First-principles data

| Formula | Symmetry | Method | Volume [Å³ per atom] |
|---|---|---|---|
| PtPdCs4H4 | Cmmm | vdW-DF3-opt2 | 25.4 |